DFT results

## Mg-Rh-In compound Mg₂Rh₃In (space group Cmmm)
r²SCAN+D3(BJ) results
electronic density of states near the Fermi level (within about 0.2 eV): 0.362 states/eV per atom

## beta-NiB₄O₇, substitutional Ge impurity at the B site (site 2 of 2), Ge doping level: 12.5%
r²SCAN+rVV10 results
net μ_spin per cell: 3 Bohr magnetons
largest atomic spin magnetic moment: 1.409 Bohr magnetons